First-principles data

With HSE06+D3, we obtain for bcc Ar (Im-3m, cubic) a mean atomic volume of 43.0 Å³ per atom.

With r²SCANh, we obtain for Cu2NiO2 (C2/c) (spins up-down-up-down) a net magnetization of 0.00 μ_B/atom.

With PBEsol, we obtain for ScTaO4 (Cmmm) (-2% uniaxial strain along [010]) a calculated band-gap energy of 2.54 eV.

Calculations on UBiTe (P4/nmm, tetragonal) (ε_biax = +1% in the (001) plane) with PBEsol yield a mean atomic volume of 28.5 Å³ per atom.

Calculations on Ba2GaNbO6 (P4/mmm) (-1.6% uniaxial strain along [100]) with DD-RSH-CAM yield a calculated band-gap energy of 3.10 eV.

Calculations on Sr2PdCd (P4/mmm, tetragonal) with r2SCAN yield an E_form of -0.43 eV atom⁻¹.

Calculations on Sc2HfNiCu2Al3 (Amm2, orthorhombic) (+3.6% biaxial strain in (001), no Poisson relaxation) with PBEsol yield a DOS within ~0.2 eV of EF of 0.638 states/eV per atom, a strain-induced change in total energy of 30.97 meV atom⁻¹ and an average in-plane stress (σxx + σyy)/2 (tensile > 0) of 8.082 GPa.

Calculations on hexagonal NbB2 with PBEsol (remark: without LO-TO splitting) yield a highest Γ-point phonon frequency of 808 1/cm.

Calculations on InGaPAs (Cm) with PBEsol yield an E_form of -0.24 eV atom⁻¹.

Calculations on Pt4Au2Se3S3 (P3m1) with r2SCAN yield a mean atomic volume of 19.2 Å³ per atom.

Calculations on Ba3CoNb2O9 (P-3m1, trigonal) with PBEsol yield a mean atomic volume of 13.3 Å³ per atom.

With optB88-vdW, we obtain for PdAg5 (Cmmm, orthorhombic) (remark: doubtful: it includes the strain energy of another functional's geometry) an E_form of -0.04 eV atom⁻¹.

Calculations on NiSi (C2/m, monoclinic) with r2SCAN yield a DOS within ~0.2 eV of EF of 0.302 states/eV per atom.

Calculations on MnAs2Se2 (P-3m1, trigonal) with LDA (remark: doubtful: it includes the strain energy of another functional's geometry) yield an E_form of -0.02 eV atom⁻¹.

Calculations on Ge2Bi2Te5 (P1, triclinic) (ordering with P1 symmetry, 61% of pairs unlike) with HSE06 yield a mean atomic volume of 33.1 Å³ per atom.

Calculations on NaHg2GaS4 (Ama2, orthorhombic) with r2SCAN yield an electron effective mass m* of 0.12 m₀.

Calculations on Hf5TaAlC3 (P3m1) with r2SCAN yield an E_form of -0.60 eV atom⁻¹.

Calculations on ScHfSn (P4/nmm, tetragonal) with HSE06 yield a calculated band-gap energy of 0.00 eV.

With PBEsol, we obtain for Ag4Ga4SeSTe6 (Pm) an E_form of -0.16 eV atom⁻¹.

With DD-RSH-CAM, we obtain for PtSCl2 (P-1, triclinic) (ε_biax = +2.4% in the (100) plane) a calculated band-gap energy of 3.51 eV.

With r²SCAN+rVV10, we obtain for MgSn2Zn3O6 (P4mm) a mean atomic volume of 15.1 Å³ per atom.

With PBEsol, we obtain for NaLiZnS2 (P3m1, trigonal) (ε_biax = +1.5% in the (0001) plane) a mean atomic volume of 18.3 Å³ per atom.

With HSE06, we obtain for Sr2SnO4 (P42/ncm, tetragonal) (-1% uniaxial deformation along [001]) a strong optical absorption onset E_onset at 10 μm⁻¹ of 5.668 eV, a reflectance R at λ = 589 nm of 8.678 %, a real refractive index (589 nm) of 1.835, an extinction coefficient at 589 nm of 0.000, a real refractive index (193 nm) of 2.172 and an extinction coefficient at 193 nm of 0.233.

With LDA, we obtain for Pb5Ge3O8 (I4mm) (remark: doubtful: it includes the strain energy of another functional's geometry) an E_form of -1.31 eV atom⁻¹.

With HSE06+D3, we obtain for C4H12Br4FeP (F-43m, cubic) (under an applied pressure of 2 GPa) a harmonic mean of the directional hole effective masses of 0.885 m₀ and a largest local magnetic moment (spin contribution) of 3.930 μB.

Calculations on Cs2FeBrF6 (I4/mmm, tetragonal) with PBEsol+SOC yield a largest local magnetic moment (spin contribution) of 4.068 μB and a max. abs. orbital moment on a single atom of 0.014 μB.

With MACE-MPA-0 (machine-learned potential), we obtain for Ta3Ti3Ir2 (R32, rhombohedral) an E_form of -0.50 eV atom⁻¹.

With SOGGA11, we obtain for CeRhIn (P-62m, hexagonal) (ε_biax = -0.75% in the (0001) plane) a DOS within ~0.2 eV of EF of 1.509 states/eV per atom, a strain-induced change in total energy of 1.209 meV atom⁻¹ and an average in-plane stress (σxx + σyy)/2 (tensile > 0) of -0.714 GPa.

With HSE06, we obtain for Ba2SrCu3As3 (R32, rhombohedral) (ordering with R32 symmetry, 42% of pairs unlike) (remark: doubtful) a calculated band-gap energy of 0.37 eV.

With PBEsol, we obtain for CrCo3 (Pmmn, orthorhombic) (using the CrRu3 cell parameters) (remark: doubtful) an average nearest-neighbor distance of 2.585 angstrom and a ⟨d⟩ from the Co site to its 12 NNs of 2.628 angstrom.

With r²SCAN+D3(BJ), we obtain for 1T-VS2 a DOS within ~0.2 eV of EF of 0.730 states/eV per atom and an average electron speed at the Fermi level of 3.099 10⁵ m/s.

With TASK, we obtain for YNi2TaO6 (R3, rhombohedral) (using the ScNi2TaO6 cell parameters) a largest local magnetic moment (spin contribution) of 1.602 μB.